crystal & symmetry & system & functional & remark & result \\
\hline
triclinic HfTa2Pt2S10 & P-1 & chlorine incorporated on the sulfur sublattice (next to 1 Hf and 2 Ta), substituted fraction x = 1/20 & r²SCAN & - & density of states within about 0.4 eV of the Fermi energy 0.315 states/eV per atom \\
trigonal Y2Ge & P31m & - & r²SCAN & - & density of states within about 0.4 eV of the Fermi energy 1.089 states/eV per atom \\
orthorhombic NaSrTa2O6 & Cmmm & neutral oxygen-site vacancy (site 1 of 3), supercell size: 30 atoms & HSE06 & - & density of states within about 0.4 eV of the Fermi energy 0.173 states/eV per atom \\
monoclinic ZrTiPd2Si4 & Pm & germanium incorporated on the silicon sublattice (site 4 of 4), x_Ge = 6.25% & r²SCAN & - & density of states within about 0.4 eV of the Fermi energy 0.414 states/eV per atom \\
cubic FeIr3 & Pm-3m & tin incorporated on the iridium sublattice, substituted fraction x = 1/24 & r2SCAN+rVV10 & - & density of states within about 0.4 eV of the Fermi energy 0.839 states/eV per atom; spin polarization P close to the Fermi level 20.24 %; largest atomic spin magnetic moment 3.307 Bohr magnetons \\
Si2GeSn & Imm2 & - & PBEsol & - & density of states within about 0.4 eV of the Fermi energy 0.096 states/eV per atom \\
orthorhombic Mg8Au3Sn2 & Cmmm & - & optB88-vdW & - & density of states within about 0.4 eV of the Fermi energy 0.289 states/eV per atom \\
tetragonal Sc2VIr5B2 & P4/mbm & ruthenium incorporated on the iridium sublattice (4-fold site), substituted fraction x = 1/20 & r2SCAN+rVV10 & - & density of states within about 0.4 eV of the Fermi energy 0.332 states/eV per atom; spin polarization P close to the Fermi level 51.93 %; largest atomic spin magnetic moment 1.149 Bohr magnetons \\
LaZnIn & P63mc & Cd substituting for Zn, 1 in 8 & PBEsol & - & density of states within about 0.4 eV of the Fermi energy 0.399 states/eV per atom \\
trigonal CaY3Pt8 & P3m1 & nickel incorporated on the platinum sublattice (site 2 of 4), substituted fraction x = 1/24 & r²SCAN & - & density of states within about 0.4 eV of the Fermi energy 0.602 states/eV per atom \\
Ag2Au7Cu & Pm & - & PBEsol & - & density of states within about 0.4 eV of the Fermi energy 0.275 states/eV per atom; Γ-point frequency of the computational cell's topmost phonon branch 182.5 1/cm \\
orthorhombic Zr5Ga2Sb & Fmmm & neutral gallium-on-zirconium antisite (11-fold site), supercell size: 32 atoms & HSE06 & - & density of states within about 0.4 eV of the Fermi energy 0.748 states/eV per atom \\
NaCl-type NpN & - & hafnium incorporated on the neptunium sublattice, substituted fraction x = 1/16 & r²SCAN & - & density of states within about 0.4 eV of the Fermi energy 0.880 states/eV per atom; spin polarization P close to the Fermi level 57.52 %; cell spin magnetic moment 54.99 Bohr magnetons; largest atomic spin magnetic moment 3.151 Bohr magnetons \\
orthorhombic Ta3W3Mo2 & Amm2 & scandium incorporated on the tantalum sublattice (next to 2 Mo, 2 Ta and 4 W), substituted fraction x = 1/12 & r2SCAN+SOC & - & density of states within about 0.4 eV of the Fermi energy 0.638 states/eV per atom \\
rhombohedral Pt3In4 & R-3m & - & PBEsol & - & density of states within about 0.4 eV of the Fermi energy 0.417 states/eV per atom \\
monoclinic Y6AuAg5 & P2/m & - & SOGGA & - & density of states within about 0.4 eV of the Fermi energy 0.772 states/eV per atom \\
tetragonal La2RhPt3Si4 & P-4m2 & nickel incorporated on the silicon sublattice (site 3 of 3), x_Ni = 25% & vdW-DF3-opt1 & doubtful: the average over energy may be far from the value at the Fermi level itself, and can even change the other way & density of states within about 0.4 eV of the Fermi energy 0.580 states/eV per atom \\
orthorhombic FeNiSnO4 & Imma & bismuth incorporated on the iron sublattice, substituted fraction x = 1/4 & r²SCAN & doubtful: the average over energy may be far from the value at the Fermi level itself, and can even change the other way & density of states within about 0.4 eV of the Fermi energy 0.169 states/eV per atom \\
orthorhombic RhNi5In3Sn3 & Pmm2 & - & optB88-vdW & - & density of states within about 0.4 eV of the Fermi energy 0.511 states/eV per atom \\
tetragonal PtPd9Au2 & P4/mmm & indium incorporated on the palladium sublattice (site 2 of 4), substituted fraction x = 1/18 & r2SCAN+rVV10+SOC & - & density of states within about 0.4 eV of the Fermi energy 1.175 states/eV per atom \\
TaSe2 & P-6m2 & As substituting for Se (site 3 of 4), 1 in 24 & LDA & - & density of states within about 0.4 eV of the Fermi energy 0.676 states/eV per atom \\
rhombohedral LaCuO3 & R-3c & zirconium incorporated on the copper sublattice, substituted fraction x = 1/8 & r²SCAN & doubtful: a missing or small moment may come from starting with too little spin, or none & density of states within about 0.4 eV of the Fermi energy 0.244 states/eV per atom \\
monoclinic Nb2W2S5Te3 & Cm & bromine incorporated on the sulfur sublattice (site 2 of 5), substituted fraction x = 1/10 & r2SCAN+D3(BJ)-ATM+SOC & doubtful: the cells may differ in a second way, such as a distortion that only some of them made, so their differences needn't come from the stated change & density of states within about 0.4 eV of the Fermi energy 0.342 states/eV per atom \\
WC-type NbN & - & lanthanum incorporated on the niobium sublattice, substituted fraction x = 1/18 & r²SCAN & - & density of states within about 0.4 eV of the Fermi energy 0.216 states/eV per atom \\